HISS run on O vacancy with 2 added H atoms near the monoclinic HfO₂(001)/amorphous SiO₂ interface, interface 2, 0.5 Å deep in the monoclinic HfO₂ (remark: one site in one model; the passivant doesn't stay bonded at the defect; a nearby site is lower; a lower state of another sort isn't counted; includes a wider rearrangement of the stack; the same calculation in HSE06 missed its lab check) finished: transition level above valence band of monoclinic HfO2 (+4/+2) = 2.70 eV